Crystal; Space group; System; experimental value; Theory; Remark; Result
NbCoTe2; P3m1; sheet, 2 layers; -; LAK; doubtful; work function 4.81 eV
TaV2Ge6 (001); C222; 19.8 Å film; -; PBEsol; -; total magnetic moment per atom 0.11 μ_B/atom
MoAl5; P6322; Mn substituting for Mo, 25% Mn; -; LDA; -; near-Fermi-level density of states (DOS, window half-width ≈ 0.4 eV) 0.234 states/eV per atom
TiPtCuAl (110); F-43m; 6.5 Å film; -; r2SCAN+SOC; -; work function 4.48 eV
ordered Hf0.5Zr0.5NbN2; P3m1; -; -; PBEsol; -; minimum optical phonon frequency ω_min at the Γ point (imaginary modes negative) 101.0 cm^-1
MgNi2P2; I4/mmm; copper substituting for nickel (Cu_Ni), 1 in 10; -; PBEsol; -; substitution energy 0.97 eV
PdSbF6; Fm-3m; lead substituting for antimony (Pb_Sb), 1 in 4; -; MS-B86bl; -; near-Fermi-level density of states (DOS, window half-width ≈ 0.4 eV) 0.259 states/eV per atom
cadmium diarsenide; Pna21; -; CdAs2 (tetragonal, I4122): band gap 1.0 eV; HSE06; -; calculated VBM–CBM gap 1.59 eV